{"formula": "Ta2CuO6", "sg": "#44", "xc": "HSE", "a-axis length [Å]": 5.631, "lattice parameter b [Å]": 7.435, "length of lattice vector c [Å]": 5.194}
{"formula": "Sn3HfO8", "sg": "#8", "case": "antimony-on-tin substitution (SbSn) (site 1 of 3), 1 in every 9 substituted", "xc": "HSE", "calculated largest energy gap near the Fermi level [eV]": 3.535, "calculated occupied-unoccupied gap [eV]": 0.000}